DFT results

Mg4Au3Ga (P4/mmm, tetragonal), (1 1 0) surface, 9.3 Å film
functional: DFT (LDA)
remark: doubtful
D(E) averaged from about 0.2 eV below to about 0.2 eV above EF: 0.295 states/eV per atom

ScZr4In (Cmmm), (010) surface, 14.1 Å film
functional: DFT-r2SCAN
D(E) averaged from about 0.2 eV below to about 0.2 eV above EF: 1.497 states/eV per atom

CaYPt4Sn2 (P-6m2, hexagonal), (11-20) surface, 9.0 Å film
functional: r2SCAN+SOC
remark: doubtful
D(E) averaged from about 0.2 eV below to about 0.2 eV above EF: 0.453 states/eV per atom

HfTi2C2 (R-3m, rhombohedral), (11-20) surface, 4.7 Å film
functional: SOGGA
D(E) averaged from about 0.2 eV below to about 0.2 eV above EF: 0.793 states/eV per atom